Simulation summary

[r²SCAN] Nb2NaO5 [No. 65]: formation energy = -2.71 eV per atom
[GGA-PBE] Bi2AlFeO6 [Amm2]: formation energy = -1.62 eV per atom
[PBE+D3(BJ)] Y2S2Se [P-3m1]: formation energy = -1.65 eV per atom
[r²SCAN] Fe3TiO6 [No. 146] (remark: doubtful: it includes the strain energy of another functional's geometry): formation energy = -2.14 eV per atom
[GGA-PBEsol] FeSr2H6 [No. 225]: formation energy = -0.58 eV per atom
[revTPSS] TiTa2NbC4 [C2/m] (remark: doubtful: it includes the strain energy of another functional's geometry): formation energy = -0.83 eV per atom
[r²SCAN] Cd3Pb3S2Se4 [No. 99]: formation energy = -0.63 eV per atom
[GGA-PBE] NaAsF4 [No. 166]: formation energy = -2.19 eV per atom